First-principles data

compound & case & method & z(103.59 fs) − z(0) for TiO [angstrom] & z(128.36 fs) − z(0) for TiO [angstrom] \\
\hline
TiN(100) with O on N sites, 2.8 per nm², starting from the bare surface & recoil ejection of TiO from the surface, one trajectory at a recoil energy of 11.07 eV, collective outward-normal kick to TiO including bridging ligands, 3 Ti-N, 1 Ti-O and 4 O-Ti surface bonds, Ti 0.22 Å below the highest atom, 0.71 nm² cell, 0 K & r2SCAN molecular dynamics & 3.56 & 4.02 \\